Within rev-vdW-DF2, PbSe [Cmcm, no. 63] (uniaxially strained by +1.2% along [100]) is found to have a strain energy of 0.622 meV atom⁻¹ and a uniaxial tensile stress (negative in compression) of 0.589 GPa.
Within vdW-DF-C09, FeOCl-type TiNBr (uniaxially strained by -4.5% along [001]) is found to have a strain energy of 5.980 meV atom⁻¹ and a uniaxial tensile stress (negative in compression) of -2.560 GPa.
SiO2 [Fd-3m] (+3.6% uniaxial strain along [001], other dimensions held) was studied in PBE+D3(BJ), where its strain energy equals 12.37 meV atom⁻¹ and its uniaxial tensile stress (negative in compression) equals 6.447 GPa.
AlGaInP3 [P3m1, no. 156] (uniaxially strained by -1.5% along [1-100]) was studied in PET-OMAD-S (machine-learned potential), where its strain energy equals 1.541 meV atom⁻¹ and its uniaxial tensile stress (negative in compression) equals -1.480 GPa.
B-Nb2O5 [C2/c] (-1% uniaxial strain along [010]) was studied in CHGNet 0.3.0 (machine-learned potential), where its strain energy equals 0.398 meV atom⁻¹ and its uniaxial tensile stress (negative in compression) equals -0.958 GPa.
Ga4N3As [Pmm2, no. 25] (+1.5% shear, axes [010] and [100]) was studied in PET-OMat-S (machine-learned potential), where its strain energy equals 0.547 meV atom⁻¹ and its shear component of the stress tensor equals 0.795 GPa.
SnPb3STe3 [P4/mmm, no. 123] (under biaxial strain of +1% in the (001) plane, other dimensions fixed) was studied in DFT-LDA, where its strain energy equals 2.743 meV atom⁻¹ and its average in-plane normal stress (+ tensile, − compressive) equals 1.423 GPa.
Within GGA-PBEsol, Ge2Sb2Se2Te3 [Cm, no. 8] (-0.75% equibiaxial strain in (100)) is found to have a strain energy of 1.257 meV atom⁻¹ and an average in-plane normal stress (+ tensile, − compressive) of -0.877 GPa.
Within MACE-MPA-0+D3(BJ) (machine-learned potential), a nanosheet of BiSbTe3 (+1% in-plane biaxial strain) is found to have a strain energy of 1.339 meV atom⁻¹ and a mean normal membrane stress (tension positive) of 0.655 N/m.
InGaSb2 [P3m1] (-3% uniaxial strain along [11-20], other dimensions held) was studied in GGA-PBEsol, where its strain energy equals 7.415 meV atom⁻¹ and its uniaxial tensile stress (negative in compression) equals -2.551 GPa.
Within Stillinger-Weber (force field), ordered Hg0.5Zn0.5Te [R3m, no. 160] (under biaxial strain of +2% in the (11-20) plane, other dimensions fixed) is found to have a strain energy of 8.082 meV atom⁻¹ and an average in-plane normal stress (+ tensile, − compressive) of 2.038 GPa.
VTiSi2 [Pmmm, no. 47] (+1.2% shear, axes [100] and [010]) was studied in PET-OMat-S (machine-learned potential), where its strain energy equals 0.994 meV atom⁻¹ and its shear component of the stress tensor equals 1.978 GPa.
GaAlBi2 [P-4m2] (+2% uniaxial strain along [001], other dimensions held) was studied in DFT-LDA, where its strain energy equals 2.624 meV atom⁻¹ and its uniaxial tensile stress (negative in compression) equals 1.369 GPa.
Within PET-MAD-S 1.6 (machine-learned potential), CdPb3Se4 [C2/m, no. 12] (under biaxial strain of +3% in the (100) plane, other dimensions fixed) is found to have a strain energy of 15.30 meV atom⁻¹ and an average in-plane normal stress (+ tensile, − compressive) of 2.680 GPa.
monoclinic ZrLi2O3 (-3% equibiaxial strain in (001)) was studied in MACE-MPA-0+D3(BJ) (machine-learned potential), where its strain energy equals 14.69 meV atom⁻¹ and its average in-plane normal stress (+ tensile, − compressive) equals -8.279 GPa.
cubic AlLaO3 (+0.8% equibiaxial strain in (001)) was studied in r²SCAN+rVV10, where its strain energy equals 1.497 meV atom⁻¹ and its average in-plane normal stress (+ tensile, − compressive) equals 3.199 GPa.
8H-SiC (+0.8% equibiaxial strain in (0001)) was studied in MACE-MPA-0 (machine-learned potential), where its strain energy equals 2.393 meV atom⁻¹ and its average in-plane normal stress (+ tensile, − compressive) equals 4.483 GPa.
Si2GeSn [P3m1] (-3% uniaxial strain along [11-20]) was studied in PET-OMat-S (machine-learned potential), where its strain energy equals 7.225 meV atom⁻¹ and its uniaxial tensile stress (negative in compression) equals -3.099 GPa.
Within SevenNet-0 (machine-learned potential), Al2YLaO6 [I-42m, no. 121] (uniaxially strained by -0.8% along [100]) is found to have a strain energy of 0.531 meV atom⁻¹ and a uniaxial tensile stress (negative in compression) of -1.992 GPa.
Within PET-OMAD-S (machine-learned potential), ordered GaP0.75Sb0.25 [Amm2, no. 38] (ε = +1.5% along [100], all other strain components zero) is found to have a strain energy of 1.833 meV atom⁻¹ and a uniaxial tensile stress (negative in compression) of 1.778 GPa.
Within PET-MAD-S 1.6 (machine-learned potential), ordered PbS0.5Se0.5 [R-3m, no. 166] (+4.5% equibiaxial strain in (0001)) is found to have a strain energy of 22.77 meV atom⁻¹ and an average in-plane normal stress (+ tensile, − compressive) of 2.877 GPa.
Ti4LaSr2NaO12 [P-42m, no. 111] (under biaxial strain of +1.6% in the (001) plane, other dimensions fixed) was studied in r²SCAN+D3(BJ), where its strain energy equals 7.657 meV atom⁻¹ and its average in-plane normal stress (+ tensile, − compressive) equals 6.377 GPa.
Within GGA-PBE, Zn2SnGeO6 [R3] (+1% biaxial strain in the (0001) plane) is found to have a strain energy of 2.367 meV atom⁻¹ and an average in-plane normal stress (+ tensile, − compressive) of 3.582 GPa.
Within HSE, SnF2 [P41212, no. 92] (ε = +1.6% along [100], all other strain components zero) (remark: doubtful: it includes the strain energy of another functional's geometry) is found to have a strain energy of 1.043 meV atom⁻¹.
Within PET-OMat-S (machine-learned potential), BaSb2 [P21/m] (+3% biaxial strain in the (001) plane, other dimensions held) is found to have a strain energy of 13.31 meV atom⁻¹ and an average in-plane normal stress (+ tensile, − compressive) of 1.805 GPa.
chalcopyrite GaAgS2 [I-42d, no. 122] (+1% equibiaxial strain in (001)) was studied in DFT-LDA, where its strain energy equals 0.837 meV atom⁻¹ and its average in-plane normal stress (+ tensile, − compressive) equals 0.702 GPa.
ordered Cd0.8Hg0.2S [I-4m2, no. 119] (+4.5% shear, axes [100] and [001]) was studied in PET-OMat-S (machine-learned potential), where its strain energy equals 4.286 meV atom⁻¹ and its shear component of the stress tensor equals 1.152 GPa.
Within PET-OMAD-S (machine-learned potential), ordered Ge1.5Si1.5N4 [Imm2, no. 44] (uniaxially strained by +2.25% along [100]) is found to have a strain energy of 6.936 meV atom⁻¹ and a uniaxial tensile stress (negative in compression) of 10.43 GPa.
Within r²SCAN, TiY3O6 [P-62m, no. 189] (+2% equibiaxial strain in (0001)) (remark: doubtful) is found to have a strain energy of 6.037 meV atom⁻¹.
Within DFT-LDA, ordered Hf0.75Zr0.25O2 [Pmm2, no. 25] (ε = +1% along [001], all other strain components zero) is found to have a strain energy of 1.092 meV atom⁻¹ and a uniaxial tensile stress (negative in compression) of 3.601 GPa.
Within GGA-PBE, ordered Cd0.5Hg0.5S0.5Se0.5 [P3m1, no. 156] (ε = +1.5% along [11-20], all other strain components zero) is found to have a strain energy of 1.099 meV atom⁻¹ and a uniaxial tensile stress (negative in compression) of 0.989 GPa.
Sn2Cu5Ag4Sb [Cm, no. 8] (under biaxial strain of -4.5% in the (001) plane, other dimensions fixed) was studied in PET-MAD-S 1.6 (machine-learned potential) (remark: doubtful: it relaxed to a cell whose proportions differ from the given one's by over 8%), where its strain energy equals 49.47 meV atom⁻¹ and its average in-plane normal stress (+ tensile, − compressive) equals -12.04 GPa.